In2Al2PSb3 (Pmm2) by PET-MAD-S 1.6 (machine-learned potential) => formation enthalpy -0.28 eV per atom
TaRuO4 (Cmmm) by PET-OMat-S (machine-learned potential) => bulk elastic modulus 215 GPa